gallium arsenide GaAs (F-43m), substitutional Ga on the As site at the As-core 30° Shockley partial, Burgers vector 1/6⟨112⟩, line along ⟨110⟩, glide plane (111), core structure: glide set, with its core atoms paired along the line, one defect per 16.0 Å of line
functional: r2SCAN
nearest-neighbour distance of Ga in the bulk, charge state -1: 2.38 angstrom
Löwdin charge of Ga in the bulk, charge state -1: -0.25 e
Hirshfeld μ(Ga), bulk site, charge state -1: 0.20 Bohr magnetons

SiC (P6_3mc), Ga substituting for Si at the C-core basal-plane 30° Shockley partial, 4H polytype, Burgers vector 1/3⟨1-100⟩, line along ⟨11-20⟩, glide plane (0001), core structure: glide set, with its core atoms paired along the line, one defect per 12.3 Å of line
functional: r2SCAN
nearest-neighbour distance of Ga in the bulk, charge state -1: 2 angstrom
Löwdin charge of Ga in the bulk, charge state -1: 0.53 e

Ga atom inserted into amorphous InGaZnO4, charge +3 e, most stable site in each amorphous cell, cell-averaged
functional: r2SCAN
remark: this method missed its lab check; a learned potential made the glass
nearest-neighbour distance from Ga: 1.81 angstrom

Si (Fd-3m), Ga on Si's site at the Frank partial of interstitial type, Burgers vector 1/3⟨111⟩, line along ⟨110⟩, fault plane (111), core structure: 5/7 ring, with every atom fourfold, one defect per 15.4 Å of line
functional: r2SCAN
shortest interatomic distance to Ga at the core in charge state -1: 2.41 angstrom
Löwdin Q(Ga), core site, charge state -1: -0.22 e
separation between the most favourable binding site and the centre of the dislocation core in charge state -1: 3.7 angstrom
Voronoi excess volume, before segregation, of its most favourable core site at charge -1: 10.2 %